First-principles data

Formula  Symmetry  Theory  Formation energy [eV per atom]
TbRh3Sn2  P-3m1  DFT-r2SCAN  -0.7